First-principles data

C4H12Br4CuN2 (space group C2/c), at 12 GPa | rVV10 (remark: without LO-TO splitting) | highest Γ-point phonon frequency: 3153 cm^-1
Sr2Cu2Cr2TeS5 (space group Pm) | PET-OMat-S (machine-learned potential) (remark: without LO-TO splitting) | highest Γ-point phonon frequency: 306 cm^-1
TaPt7 (space group No. 225) | GFN1-xTB (tight binding) (remark: without LO-TO splitting) | highest Γ-point phonon frequency: 171 cm^-1
Pb6Se5Te (space group No. 164) | PET-OMAD-S (machine-learned potential) (remark: without LO-TO splitting) | highest Γ-point phonon frequency: 145 cm^-1